HSE predicts that the CoPTe (100) surface (Pmn21, No. 31) (7.2 Å film) (remark: doubtful) has a theoretical E_g^dir of 0.533 eV.

rVV10 predicts that a Cu_Mn center in Ag2I4Mn (P-42m, No. 111) (1 in 4) (remark: doubtful) has a total spin moment per cell of 14 μB.